DFT results

Q: What does DFT (PBEsol) give for WN (Pm-3m)?
A: The D(E) averaged from about 0.4 eV below to about 0.4 eV above EF is 0.295 states/eV per atom.

Q: What does HSE06 hybrid DFT give for SnSb3 (Pmm2) (remark: doubtful: the cell may not be fully relaxed)?
A: The D(E) averaged from about 0.4 eV below to about 0.4 eV above EF is 0.415 states/eV per atom.

Task: estimate the HSE06 hybrid DFT result for Se substituting for B in W2FeB2 (P4/mbm) (1 in 12).
Answer: D(E) averaged from about 0.4 eV below to about 0.4 eV above EF 0.360 states/eV per atom, spin polarization around the Fermi energy 6.03 %, net magnetic moment of the simulation cell (spin only) 16.72 μB and max. atomic spin moment ms 2.688 μB

Task: estimate the HSE12s result for GaIr3Y2 (P6_3/mmc).
Answer: D(E) averaged from about 0.4 eV below to about 0.4 eV above EF 0.453 states/eV per atom

Task: estimate the r2SCAN meta-GGA result for SrCa4Au2 (P21/m).
Answer: D(E) averaged from about 0.4 eV below to about 0.4 eV above EF 0.783 states/eV per atom

Q: What does HSE06 hybrid DFT give for neutral antisite Ni on the In sublattice (Ni_{In}) in InNi2Y (P6_3/mmc) (32-site supercell)?
A: The D(E) averaged from about 0.4 eV below to about 0.4 eV above EF is 0.463 states/eV per atom.

Q: What does r2SCAN+rVV10 give for ScTe3 (P21/m) (remark: doubtful)?
A: The D(E) averaged from about 0.4 eV below to about 0.4 eV above EF is 0.241 states/eV per atom.

Q: What does BEEF-vdW give for a neutral K vacancy (V_{K}) (6-fold site) in Mn2K3O8 (R-3m) (26-site supercell)?
A: The D(E) averaged from about 0.4 eV below to about 0.4 eV above EF is 0.417 states/eV per atom, the spin polarization around the Fermi energy is 37.48 %, the net magnetic moment of the simulation cell (spin only) is 1 μB and the max. atomic spin moment ms is 0.375 μB.

Q: What does DFT (PBEsol) give for Zr2PtNiGe4 (Pm)?
A: The D(E) averaged from about 0.4 eV below to about 0.4 eV above EF is 0.464 states/eV per atom.

Q: What does DFT (PBEsol) give for Zn6Cu5Pt (Immm)?
A: The D(E) averaged from about 0.4 eV below to about 0.4 eV above EF is 0.276 states/eV per atom.

Q: What does DFT-LDA give for AlZrSr2O6 (Fm-3m)?
A: The D(E) averaged from about 0.4 eV below to about 0.4 eV above EF is 0.488 states/eV per atom.

Q: What does DFT (PBEsol) give for neutral C at an interstitial site (C_{i}) in VNb2Si2 (P4/mbm) (30-site supercell)?
A: The D(E) averaged from about 0.4 eV below to about 0.4 eV above EF is 0.693 states/eV per atom.

Q: What does r2SCAN meta-GGA give for LaRhSn3 (I4mm)?
A: The D(E) averaged from about 0.4 eV below to about 0.4 eV above EF is 0.351 states/eV per atom.

Q: What does DFT (PBEsol) give for a substitutional Sc impurity at the Zr site (Sc_{Zr}) in PdTiZr (P4/nmm) (substitution level 1/8)?
A: The D(E) averaged from about 0.4 eV below to about 0.4 eV above EF is 0.852 states/eV per atom.

Task: estimate the DFT (PBEsol) result for a neutral Zn vacancy (4-fold site) in MgLa2Zn3Al4 (P-4m2) (30-atom cell).
Answer: D(E) averaged from about 0.4 eV below to about 0.4 eV above EF 0.427 states/eV per atom

Task: estimate the SCAN result for NbScGe (I4/mmm).
Answer: D(E) averaged from about 0.4 eV below to about 0.4 eV above EF 0.820 states/eV per atom

Q: What does vdW-DF-cx give for Na substituting for Fe in FeSi2 (P4/mmm) (5.56% Na)?
A: The D(E) averaged from about 0.4 eV below to about 0.4 eV above EF is 0.424 states/eV per atom.

Task: estimate the AM05 result for Hf3MgN (R-3m).
Answer: D(E) averaged from about 0.4 eV below to about 0.4 eV above EF 0.514 states/eV per atom

Task: estimate the r2SCAN meta-GGA result for a substitutional C impurity at the N site (C_{N}) in Ga2V3N (P4_132) (substitution level 1/4).
Answer: D(E) averaged from about 0.4 eV below to about 0.4 eV above EF 0.554 states/eV per atom

Q: What does r2SCAN+D3(BJ)-ATM give for neutral antisite Rh on the Ti sublattice (Rh_{Ti}) in ZnRh9Ti2 (P4/mmm) (48-site supercell)?
A: The D(E) averaged from about 0.4 eV below to about 0.4 eV above EF is 0.873 states/eV per atom.

Task: estimate the HISS result for a substitutional Cl impurity at the B site (Cl_{B}) (site 2 of 2) in rhombohedral MoB2 (substitution level 1/16).
Answer: D(E) averaged from about 0.4 eV below to about 0.4 eV above EF 0.196 states/eV per atom

Task: estimate the DFT (PBEsol) result for neutral antisite Zn on the Ga sublattice (Zn_{Ga}) (4-fold site) in Ga5ZnO8 (I-4m2) (28-site supercell).
Answer: D(E) averaged from about 0.4 eV below to about 0.4 eV above EF 0.044 states/eV per atom

Task: estimate the DFT (PBEsol) result for neutral interstitial O (O_{i}) in Hf4O (Pm-3m) (40-site supercell).
Answer: D(E) averaged from about 0.4 eV below to about 0.4 eV above EF 0.680 states/eV per atom

Task: estimate the LDA (VWN)+SOC result for Au8Pt4La (I4/mmm).
Answer: D(E) averaged from about 0.4 eV below to about 0.4 eV above EF 0.454 states/eV per atom